DFT results

GGA-PBEsol run on Co-Cu-Sn compound CoCu3Sn6 (P2_1/c), (001)-oriented surface, 4.6 Å thick layer finished: specific surface energy = 0.84 J m-2
HSE run on Pd3In2S2 (palladium indium sulfide) (R-3m), substitutional Se on the S site, 1/8 substitution finished: electronic DOS in a window of about ±0.4 eV centered on the Fermi energy = 0.326 states/eV per atom
BEEF-vdW run on Pt4SeS3 (Pm-3m) (remark: doubtful) finished: formation energy = 0.04 eV per atom
HSE run on HfTi7C4N4 (R3m), Bi substituting for Ti (site 6 of 7), 14.3% Bi (remark: doubtful) finished: electronic DOS in a window of about ±0.4 eV centered on the Fermi energy = 0.124 states/eV per atom
r²SCAN run on CsRbAg6Te3S (Cm) finished: cell volume per atom = 35.9 Å³/atom
rev-vdW-DF2 run on Nb2TeSeS2 (Pm) finished: electronic DOS in a window of about ±0.4 eV centered on the Fermi energy = 0.748 states/eV per atom
r2SCAN+D3(BJ)-ATM run on TaW2Mo2 (R-3m), V substituting for W, 1 in 14 finished: electronic DOS in a window of about ±0.4 eV centered on the Fermi energy = 0.427 states/eV per atom
HSE run on ordered Cs0.2Rb0.8F(010) surface (C2/m), 4.0 Å thick layer finished: calculated band gap = 6.16 eV
r²SCAN run on Ga4BNP4(010) surface (Cm), 5.4 Å thick layer finished: electron affinity (EA) = 4.92 eV
HSE run on thortveitite (Sc2Si2O7) (C2/m), Rh substituting for Sc, 1 in 8 finished: calculated width of the largest electronic gap close to E_F = 4.251 eV, calculated electronic gap between occupied and empty levels = 4.251 eV
HSE run on CaV2O5 (P21/m), Li substituting for Ca, 1 in 4 finished: calculated electronic gap between occupied and empty levels = 0.000 eV
PBEsol+SOC run on Mn2Ga2Sn (P-3m1), (0001) surface, 5.0 Å film finished: net magnetic moment μ = 1.43 μB per atom